Calculated properties

DFT-LDA predicts that TiAl (space group P4/nmm) has a DOS within ~0.2 eV of EF of 0.963 states/eV per atom and an average Fermi velocity of 2.482 10⁵ m/s.
GLLB-SC predicts that MgHg3Sn2Se8 (space group C2) (remark: doubtful) has a hole effective mass mh* harmonically averaged over directions of 0.268 m_e.
DFT (PBE) predicts that alpha-GeTe has a lowest ω_opt(Γ) (< 0 if imaginary) of 88.85 cm⁻¹.
DFT-LDA predicts that FeTi₂S₄ (space group C2/m) (biaxially strained by +3% in the (001) plane) has a strain energy per atom of 21.37 meV per atom and a mean in-plane stress σ∥ (positive = tensile) of 7.558 GPa.
r2SCAN+D3(BJ) predicts that AsGaSe₂Te (space group R3m) has a cell volume per atom of 24 Å^3/atom.
DFT (PBE) predicts that Mg₂CdSnO₄ (space group P4mm) has a heat of formation of -1.6 eV per atom.
DFT (PBE) gives NaInSnO₄ (space group Pmc2₁) an electron band mass of 0.23 m_e.
DFT (PBEsol) predicts that ordered Hg₀.₅Zn₀.₅Te (space group P4̄m2) has a Voigt–Reuss–Hill shear modulus of 18.23 GPa, an isotropic Young's modulus in the Voigt–Reuss–Hill (VRH) scheme of 48.35 GPa, a C11 of 74.81 GPa, a C12 of 24.98 GPa, a C13 of 38.90 GPa and a C33 of 61.61 GPa.
revPBE predicts that sphalerite-type CdTe (uniaxially strained by +1.2% along [110]) has a hole effective mass mh* harmonically averaged over directions of 0.167 m_e. In the lab, unstrained CdTe (F-43m) shows a hole mass of 0.63 m_e.
SevenNet-0 (machine-learned potential) predicts that ordered Sc₀.₂₅Ga₀.₂₅Al₀.₅N (space group P3m1) (remark: without LO-TO splitting) has a maximum zone-center phonon frequency (no LO-TO splitting) of 781 cm⁻¹.
vdW-DF2 gives ordered Mg₀.₅Zn₀.₅S₀.₅Se₀.₅ (space group P3m1) a cell volume per atom of 25 Å^3/atom.
DFT (PBE) gives GaAl₂PAs₂ (space group P3m1) (+1.5% strain along the [0001] axis, no transverse cell relaxation) (remark: without LO-TO splitting) a maximum zone-center phonon frequency (no LO-TO splitting) of 391 cm⁻¹.
PET-OMat-S (machine-learned potential) gives Ge3Pb2C3 (space group P3m1) a cell volume per atom of 18 Å^3/atom.
DFT (PBE) gives Al2PAs (space group R3m) a C13 of 37.30 GPa, a C33 of 149.4 GPa, a C44 of 38.27 GPa, a Poisson's ratio (Voigt–Reuss–Hill average) of 0.257, an empirically estimated Vickers hardness of 6.545 GPa and a polycrystalline longitudinal sound velocity of 6.649 km/s.
DFT-LDA predicts that a sheet of VSnSe4 (-2% uniaxial strain along a shortest lattice vector) has a calculated energy gap of 0.0 eV.
DFT (PBEsol) gives a nanosheet of MoTe₂ an E_vac − E_VBM of 4.9 eV.